Computed values

crystal & symmetry & method & remark & volume per atom [Å³/atom] \\
\hline
tetragonal KCdAs & P4/nmm & PET-OMat-S (machine-learned potential) & - & 28.7 \\
monoclinic Sn2SiSe2S2 & Cm & PBEsol & - & 27.1 \\
orthorhombic ordered Al0.5In0.5 & Pmma & PBEsol & - & 21.3 \\
orthorhombic V11Ru & Immm & r2SCAN & - & 13.2 \\
triclinic Al2Se2S & P1 & PBEsol & doubtful: it relaxed to a cell whose proportions differ from the given one's by over 8% & 23.5 \\
tetragonal Nb8Ni & I4/mmm & PBEsol & - & 16.8 \\
rhombohedral Ta2VN3 & R32 & PET-MAD-S 1.6 (machine-learned potential) & - & 10.2 \\
tetragonal Ba2SrLu2O5Te & I4/mmm & r2SCAN & - & 19.8 \\